DFT results

crystal, system, method, remark, lowest single-hop migration barrier of O₂ in charge state 0 [eV]
molecular O₂ at an interstitial site in a-InGaZnO₄ with a reduced density of 5.24 g/cm³, mean over sites beside voids, HISS, a learned potential made the glass; not checked against measurements; only 4 of 8 sites gave a value; it may sooner change its charge at most sites; a lower hop is often missed; one hop doesn't show how mobile it is; the sites that gave a value needn't be typical, 2.08